Calculated properties

compound  system  theory  remark  spin-up minus spin-down electron count in the atom's Voronoi cell [electrons]
4H-SiC  substitutional germanium on the silicon site paired with the hydrogen interstitial, 4H polytype, charge 0, spin 1/2, on the quasi-cubic site of Si, about Cs symmetry, nucleus: C with 4 Si at 1.89 to 1.91 Å and 1 H at 2.09 Å, 2.09 Å from the atom with the most spin  r2SCAN on HSE06 geometries  this charge is never the stable one  0.043